First-principles data

With HSE12s, we obtain for the (110) surface plane of FePd2Zn (space group P4/mmm) (3.9 Å thin film) (remark: doubtful: it includes the strain energy of another functional's geometry) a specific surface energy of 1.38 J/m^2.

With HSE06, we obtain for the (001) surface plane of MoAl (space group Fd-3m) (4.6 Å thin film) (remark: doubtful: it includes the strain energy of another functional's geometry) a specific surface energy of 2.65 J/m^2.

With r2SCAN, we obtain for the (110) surface plane of ordered Hf0.5Zr0.5Ga (space group I4_1md) (6.8 Å thin film) a specific surface energy of 1.75 J/m^2.

Calculations on the (001) surface of V (space group Pm-3n) (6.5 Å film) with MS-PBEl (remark: doubtful: it includes the strain energy of another functional's geometry) yield a specific surface energy of 2.81 J/m^2. Measurements on V (bcc, Im-3m) find a mean surface energy of 2.5 J/m².

Calculations on the (101) surface plane of Mg4Pt5Cu (space group P4/mmm) (11.6 Å thin film) with r2SCAN yield a specific surface energy of 1.89 J/m^2.

With mBEEF, we obtain for the (11-20) surface plane of BaHfAs2 (space group R-3m) (8.0 Å thin film) (remark: doubtful: it includes the strain energy of another functional's geometry) a specific surface energy of 0.63 J/m^2.

With MEAM (force field), we obtain for the (11-20) surface plane of Fe3Co3Ni (space group R3m) (6.2 Å thin film) a specific surface energy of 2.20 J/m^2.

Calculations on the (001) surface plane of CmAs (space group Fm-3m) (14.5 Å thin film) with HSE06 (remark: doubtful: it includes the strain energy of another functional's geometry) yield a specific surface energy of 0.64 J/m^2.

Calculations on the (100) surface plane of Si2CGe (space group C2) (6.9 Å thin film) with LDA (remark: doubtful: it includes the strain energy of another functional's geometry) yield a specific surface energy of 1.42 J/m^2.

Calculations on the (001) surface plane of BaAuGa (space group P2_13) (6.9 Å thin film) with r²SCAN+SOC (remark: doubtful: it includes the strain energy of another functional's geometry) yield a specific surface energy of 0.76 J/m^2.

Calculations on the (110) surface plane of FePtCu (space group Imm2) (8.6 Å thin film) with LDA (VWN) (remark: doubtful: it includes the strain energy of another functional's geometry) yield a specific surface energy of 2.12 J/m^2.

With HSE12s, we obtain for the (0001) surface of TaIr3 (space group R-3m) (17.8 Å film) (remark: doubtful: it includes the strain energy of another functional's geometry) a specific surface energy of 3.09 J/m^2.